ordered Cd0.25Hg0.5Zn0.25Te (I-4, No. 82) by DFT (PBEsol) => energy of formation -0.3 eV/atom